Calculated properties

Formula & Case & Functional & Remark & Trap level E$_t$(+3/+2) referenced to E$_V$ of orthorhombic Hf$_{0.5}$Zr$_{0.5}$O$_2$ [eV] \\
\hline
an O vacancy with added H near the interface of orthorhombic Hf0.5Zr0.5O2(100) on amorphous SiO2 & 3.0 Å into the orthorhombic Hf0.5Zr0.5O2 from interface 1 & TASK & one site in one model; a metastable level in HSE06; the passivant doesn't stay bonded at the defect; a nearby site is lower; a lower state of another sort isn't counted; its depth differs with its charge; the same calculation in HSE06 missed its lab check & 4.22 \\